crystal & symmetry & theory & average volume per atom [Å^3/atom] \\
\hline
ordered Hf0.75Zr0.25N & Pm-3m, #221 & PBEsol & 11 \\
Pb4IBr7 & Cm & PBEsol & 37 \\